Sb2OS2 (C2/m): calculated and measured properties

Density: calculated: r2SCAN+D3(BJ) 4.93 g/cm³; r2SCAN+rVV10 4.9 g/cm³; HSE06+D3 4.915 g/cm³; DFT (r2SCAN) 4.706 g/cm³ | measured: 4.68 g/cm³ (kermesite); 4.69 g/cm³ (kermesite, calculated from X-ray cell)